Calculated properties

r²SCAN+rVV10 gives a nanosheet of GaTe (on the lattice of GaSe) a valence band maximum below the vacuum level of 4.5 eV.
DFT (PBEsol) predicts that a nanosheet of Bi₃SbTe₆ (+1.5% biaxial strain in its plane) has a valence band maximum below the vacuum level of 5.3 eV.
DFT-LDA predicts that a sheet of HfZrSe4 has a valence band maximum below the vacuum level of 5.7 eV.
DFT (PBE) predicts that a nanosheet of NiCl₂ (+2.4% biaxial strain in its plane) has a valence band maximum below the vacuum level of 6.9 eV.
r2SCAN meta-GGA gives a sheet of CdI2 (+4% biaxial strain in its plane) a valence band maximum below the vacuum level of 6.9 eV.
PBE+D3(BJ) gives a sheet of GeSSe (remark: doubtful) a valence band maximum below the vacuum level of 5.9 eV.
DFT (PBEsol) predicts that a nanosheet of SnSSe has a valence band maximum below the vacuum level of 5.8 eV.
r2SCAN meta-GGA predicts that a nanosheet of Ga₂TeSe (+3% biaxial strain in its plane) (remark: doubtful) has a valence band maximum below the vacuum level of 5.9 eV.
DFT-LDA predicts that a sheet of In3GaSe3S (-2.4% biaxial strain in its plane) (remark: doubtful) has a valence band maximum below the vacuum level of 5.9 eV.
HSE06@PBE gives a nanosheet of GaSe (-0.5% uniaxial strain along a shortest lattice vector) a valence band maximum below the vacuum level of 6.3 eV.
DFT (PBEsol) predicts that a sheet of Mo4S6TeSe (remark: doubtful) has a valence band maximum below the vacuum level of 6.0 eV.
LAK predicts that a nanosheet of Bi₂SSeTe (remark: doubtful) has a valence band maximum below the vacuum level of 6.6 eV.
HSE06@PBE gives a nanosheet of CaCl₂ (+3% uniaxial strain in its plane, at right angles to a shortest lattice vector, other dimensions held) a valence band maximum below the vacuum level of 9.1 eV.
SCAN predicts that a nanosheet of Sn₂SSe (on the lattice of Ge2SSe) has a valence band maximum below the vacuum level of 4.3 eV.
DFT-LDA predicts that a sheet of BiSbSe3 has a valence band maximum below the vacuum level of 5.8 eV.
r2SCAN meta-GGA gives a nanosheet of CrMoO₆ (+0.5% biaxial strain in its plane) (remark: doubtful) a valence band maximum below the vacuum level of 9.1 eV.
DFT (PBE) predicts that a nanosheet of CdMnCl₄ (-1% uniaxial strain in its plane, at right angles to a shortest lattice vector) has a valence band maximum below the vacuum level of 6.5 eV.
DFT (PBE) gives a nanosheet of MoW₃S₂Se₆ (+1% biaxial strain in its plane) (remark: doubtful) a valence band maximum below the vacuum level of 5.4 eV.
DFT (PBE) gives a nanosheet of NbWReS₆ a valence band maximum below the vacuum level of 5.7 eV.
r2SCAN meta-GGA gives a nanosheet of ScSbS₃ (remark: doubtful) a valence band maximum below the vacuum level of 5.7 eV.
DFT (PBE) predicts that a nanosheet of Hf₃TiSe₈ has a valence band maximum below the vacuum level of 5.5 eV.
DFT (PBEsol) predicts that a nanosheet of ZrTiSnS₆ (on the lattice of ZrTiSnSe6) has a valence band maximum below the vacuum level of 6.6 eV.
HSE06@PBE predicts that a nanosheet of MoS₂ (+1.2% biaxial strain in its plane) has a valence band maximum below the vacuum level of 6.0 eV.
r2SCAN meta-GGA predicts that a nanosheet of Hf₂ZrS₂Se₄ has a valence band maximum below the vacuum level of 6.1 eV.
HSE06 hybrid DFT predicts that a sheet of CdF2 has a valence band maximum below the vacuum level of 10.3 eV.
DFT (PBEsol) predicts that a nanosheet of GeTaVS₆ (+6% uniaxial strain in its plane, at right angles to a shortest lattice vector) has a valence band maximum below the vacuum level of 5.6 eV.
r2SCAN meta-GGA predicts that a nanosheet of AuBr (-1% biaxial strain in its plane) has a valence band maximum below the vacuum level of 5.6 eV.
DFT-LDA predicts that a sheet of SnSe (+0.75% biaxial strain in its plane) has a valence band maximum below the vacuum level of 4.7 eV.
rSCAN predicts that a nanosheet of Bi₂Se₂Te (remark: doubtful) has a valence band maximum below the vacuum level of 6.3 eV.
DFT (PBEsol) predicts that a nanosheet of MgAl₂H₈ has a valence band maximum below the vacuum level of 7.7 eV.
HSE06 hybrid DFT predicts that a sheet of MnBiSbTe4 (+3.6% biaxial strain in its plane) has a valence band maximum below the vacuum level of 5.3 eV.
r2SCAN meta-GGA predicts that a nanosheet of BiSbS₃ (-1.5% uniaxial strain in its plane, at right angles to a shortest lattice vector) (remark: doubtful) has a valence band maximum below the vacuum level of 6.2 eV.